Simulation summary

r²SCAN predicts that HfTi₂Se₄ (C2/m) has a log moment slope with log volume of 2.97 and a hydrostatic bulk modulus of 63.9 GPa.
r²SCAN predicts that DyNiAl4 (Cmcm) has a colour CIELAB (L*) of 80, a colour CIELAB (a*) of -1, a colour CIELAB (b*) of -1 and a colour CIELAB (C*) of 1.
r²SCAN+U+rVV10 predicts that Rb₂TlMoCl₆ (P2₁/m) has a net magnetic moment of 0.0 μB/atom.
r²SCAN+rVV10 gives NaAg2Cl5 (Cmcm) an electron density of states mass of 6.4 m_e, an effective density of conduction states at 300 K of 4e+20 per cm³, a distance to the next conduction band of its spin of 0.00 eV, a hole mass of 1.8 m_e, a hole density of states mass of 4.2 m_e and an effective density of valence states at 300 K of 2.2e+20 per cm³.
r²SCAN+SOC gives K2Co(OH)6 (R-3) a magnetic anisotropy constant of 0.024 MJ/m³ and a magnetic anisotropy energy of 0.021 meV per magnetic atom.
r²SCAN predicts that Ni3Rh3Ga2 (Pmmm) has a nearest neighbours (Ni–Ni) of 2.50 Å, a nearest neighbours (Ni–Rh) of 2.52 Å and a nearest neighbours (Rh–Ga) of 2.52 Å.
r²SCAN predicts that TiTaInC (P6̄m2) has a wavelength (dip in reflectance) of 600 nm and a reflectance (dip in reflectance) of 44 %.
r²SCAN gives Hf₄GaGeC₂ (P6̄m2) a volume of 16 Å³/atom.
r²SCAN predicts that Ni2Pd5 (C2/c) has a states at the Fermi level of 0.85 per eV per atom.
r²SCAN gives MgTaPd₁₄ (P4/mmm) a mean Bader basin volume (Mg) of 5.3 Å³, a mean Bader basin volume (Ta) of 12.6 Å³ and a mean Bader basin volume (Pd) of 15.9 Å³.
r²SCAN+rVV10 gives Y₈GaSb₃Te₄ (R3̄m) a states at Fermi level with spin-orbit coupling of 0.26 per eV per atom.
r²SCAN predicts that beta-quartz BeF₂ has an electrons per atom (filled shells, F 2p) of 5.6 and a band centre from the valence band top (filled shells, F 2p) of -1.74 eV.